crystal, functional, remark, activation barrier from the adsorbed reactant [eV]
the reaction MoH2Cp2* → MoH2(Cp)* + (Cp)* on Si-terminated Mo5Si3(110), RPBE//rev-vdW-DF2, "the saddle has no imaginary mode on a rigid slab; DFT didn't follow the whole path; the reactant is unbound in this method, so this means little", 0.28